First-principles data

Crystal; Symmetry; System; Functional; Remark; Result
Ag2SnTeS2; Cmc21; -; r²SCAN+rVV10; -; "mass per unit volume 5.45 g/cc; energy above the convex hull of competing phases 79 meV/atom; E_coh 3.30 eV/atom"
Cr3 Fe3 Li4 O16 Sb2; Cm, monoclinic; (20-1) face; r²SCAN+U; may be polar; surface energy 1.4 J m⁻²
B2 La1 Pt8 Sr1; P6/mmm, hexagonal; -; r2SCAN meta-GGA; -; average volume per atom 17 Å³ per atom
B1 Fe6 Ga2; P-62m, hexagonal; -; r²SCAN with spin-orbit coupling in second variation; -; r2SCAN orbital moment on the atom with the largest magnetic moment 0.057 μ_B
Hg1 Na1 Sb1; P63mc, hexagonal; (10-11) face; r2SCAN meta-GGA; -; surface energy 0.4 J m⁻²
Ag7 Hg2 Mg3; P4/mmm, tetragonal; -; derived from r²SCAN and from the RPA on the volume (on r²SCAN's orbitals); -; contraction due to the RPA correction 1.0 %
Al2 Co3 Fe1; P4/mmm, tetragonal; (103) face; r2SCAN meta-GGA; -; work function 4.9 eV
C4N4S3; P21/m; (110) surface; r²SCAN+rVV10; -; surface energy 0.2 J m⁻²
TbCuSi2; Cmcm; (061) surface; r2SCAN meta-GGA; -; surface energy 1.1 J m⁻²
As1 P3 Sn2 Zn2; C2, monoclinic; -; r2SCAN meta-GGA; -; average volume per atom 23 Å³ per atom
Co4 Fe1 Ni7; P-1, triclinic; (001) face; r2SCAN meta-GGA; -; surface energy 2.2 J m⁻²
gray As; -; (0001) face; r²SCAN+rVV10; -; surface energy 0.2 J m⁻²